First-principles data

r2SCAN+rVV10 predicts that the Co monomer on Ta(110) with a quarter of the first-layer atoms replaced by Au (remark: the added element's arrangement is assumed) has a d_TS(ad–Ta), shortest, lowest-barrier hop of 2.40 Å, a saddle-point height over the outermost atom of the clean surface, lowest-energy hopping path of 1.82 Å, a Bader charge at the saddle point of the lowest-barrier hop of -0.10 e and an unsigned Hirshfeld spin moment of the adatom in the transition state for the easiest hop of 2.06 Bohr magnetons.